crystal  symmetry  theory  result
CsCd$_2$MnI$_8$ (cesium cadmium manganese iodide)  P$\bar{1}$, No. 2  r2SCAN+U+rVV10  magnetic moment per atom 0.33 Bohr magnetons per atom
TiTa2Si  Cmcm  r²SCAN  C11 246 GPa; C12 101 GPa; C13 143 GPa; C22 325 GPa; C23 132 GPa; C33 311 GPa